Computed values

trigonal MgAl<sub>2</sub>GeO<sub>6</sub> [No. 164] (under biaxial strain of -0.8% in the (0001) plane) was studied in GW (G₀W₀@HSE06), where its calculated E<sub>g</sub>^dir equals 3.541 eV.
Within HISS, In6AlPSb6 [Imm2] (on the lattice of Ga6AlPSb6) is found to have a calculated band gap of 0.73 eV.
Within OFR2, orthorhombic WTiSe<sub>4</sub> [No. 65] is found to have a cell volume per atom of 21.6 A^3/atom.
trigonal Ni<sub>8</sub>AuInSn<sub>2</sub> [No. 156] was studied in r²SCAN+SOC, where its electronic DOS in a window of about ±0.4 eV centered on the Fermi energy equals 0.823 states/eV per atom.
Within DFT (PBEsol), monoclinic Mg<sub>2</sub>PbSnS<sub>4</sub> [No. 10] is found to have a lowest zone-centre optic mode frequency (negative when imaginary) of 50.86 cm-1.
orthorhombic LaTiNO<sub>2</sub> [No. 24] (under biaxial strain of +3% in the (001) plane) was studied in r²SCAN+rVV10, where its cell volume per atom equals 12.7 A^3/atom.
Within hybrid DFT (HSE06), tetragonal Sc<sub>3</sub>Cu<sub>4</sub> [No. 139] (under biaxial strain of +0.8% in the (001) plane) is found to have a net spin moment of 0.14 Bohr magnetons per atom.
rhombohedral TiMo<sub>2</sub>Ni [No. 166] was studied in DFT (r2SCAN), where its calculated band gap equals 0.00 eV.
Within RS-DDH, monoclinic Rb<sub>2</sub>LaBiS<sub>4</sub> [No. 10] (under 1 GPa pressure) is found to have a calculated band gap of 2.94 eV.
orthorhombic Pt<sub>5</sub>Ag<sub>3</sub> [No. 38] (under biaxial strain of -0.5% in the (001) plane) was studied in PET-OMat-S (machine-learned potential), where its cell volume per atom equals 16.2 A^3/atom.
Au4B [R-3m] was studied in PBEsol+SOC, where its electronic DOS in a window of about ±0.2 eV centered on the Fermi energy equals 0.356 states/eV per atom.
tetragonal PbGe<sub>3</sub> [No. 115] (in the SnGe<sub>3</sub> lattice) was studied in DFT (r2SCAN), where its lowest zone-centre optic mode frequency (negative when imaginary) equals 42.06 cm-1.
Within rev-vdW-DF2, monoclinic CoI<sub>3</sub> [No. 12] (+1.6% [010] uniaxial strain, lateral dimensions fixed) is found to have an energy relative to the unstrained structure of 1.359 meV per atom and a uniaxial tensile stress (negative in compression) of 0.915 GPa.
trigonal PbBi<sub>2</sub>O<sub>6</sub> [No. 162] (in the CaBi<sub>2</sub>O<sub>6</sub> lattice) was studied in MACE-MPA-0 (machine-learned potential), where its shear modulus (VRH average) equals 34.91 GPa, its Young's modulus (Voigt–Reuss–Hill average) equals 95.14 GPa, its second-order elastic constant C<sub>11</sub> equals 233.4 GPa, its second-order elastic constant C<sub>12</sub> equals 155.3 GPa, its second-order elastic constant C<sub>13</sub> equals 95.44 GPa and its second-order elastic constant C<sub>33</sub> equals 91.81 GPa.
Within hybrid DFT (HSE06), antiperovskite Sr3SnO [Pm-3m] (-3% biaxial strain in the (001) plane) is found to have a calculated band gap of 0.00 eV.
Within DFT (PBEsol), SiGeS4 [I-4] (-3% biaxial strain in the (100) plane, other dimensions held) is found to have a calculated band gap of 2.09 eV.